Simulation summary

formula & space group & case & theory & density of states within about 0.4 eV of the Fermi level [states/eV per atom] \\
\hline
MoP & P3m1 & point defect Te_P, -0.8% (0001) epitaxial strain, dopant fraction 1/18 & WC & 0.388 \\